Computed values

Formula & Case & Method & Remark & Result \\
\hline
dissociative electron attachment to gas-phase PO$_{2}$Cl yielding O⁻ and POCl & - & PBE0-D3(BJ)//ωB97X-D3(BJ) & not checked against measurements & thermodynamic energy threshold E$_{thr}$ at 0 K 3.46 eV \\
interstitial H in loosely packed, low-density amorphous InGaZnO$_{4}$ (4.75 g/cm³) & E$_{F}$ = E$_{CBM}$, μ = ½E(H$_{2}$) & HSE06 & a learned potential made the glass; not checked against measurements & standard deviation among samples of the formation energy at the energetically most favorable site, charge +1 0.19 eV; standard deviation across samples of the formation energy at the most stable site in charge state -1 (hydride only for charge -1) 0.15 eV \\